1. hcp cadmium in No. 194: GGA-PBE (remark: doubtful) mean distance to the closest neighbouring atom 3.016 angstrom